Calculated properties

According to r²SCAN, Si on Ga's site at the As core of the Lomer edge dislocation in GaAs (gallium monoarsenide) (space group F-43m, no. 216) (Burgers vector 1/2⟨110⟩, line along ⟨110⟩, glide plane (001), core structure: 5/7 ring, one defect per 16.0 Å of line) (remark: the crystal between the cell's cores is strongly sheared) has a Si nearest-neighbour distance at the dislocation core (q = +1) of 2.32 angstrom, a Löwdin charge on Si at the dislocation core in charge state +1 of 0.40 e, a distance from the dislocation core center to the most stable site, q = +1 of 5.6 angstrom and an excess Voronoi volume of its most stable site in the clean dislocation core, for charge state +1 of -8.6 %.